Simulation summary

Compound, Symmetry, Method, Remark, Formation energy [eV/atom], lab value
orthorhombic Nb2Mo3Si, "Cmmm, orthorhombic", TPSS, doubtful: it includes the strain energy of another functional's geometry, -0.2, -
tetragonal Lu2PtAg, "P4/mmm, tetragonal", r2SCAN, -, -0.9, -
TaAl3, Pm-3m, LAK, -, -0.2, "TaAl3 (I4/mmm): formation enthalpy -95.3 kJ/mol, or -0.247 eV/atom (298 K, Knudsen effusion mass spectrometry)"
Hf2ZrIn, P4/mmm, HSE06, -, -0.1, -
Cd3S2Se, C2/c, PET-OMat-S (machine-learned potential), -, -0.5, -
tetragonal V2MoZn, "P4/nmm, tetragonal", LDA, doubtful: it includes the strain energy of another functional's geometry, 0.0, -
orthorhombic ordered Sn0.25Si0.75, "Imm2, orthorhombic", LDA, doubtful: it includes the strain energy of another functional's geometry, 0.1, -
MgZn3W4O16, P2, r2SCAN, -, -2.3, -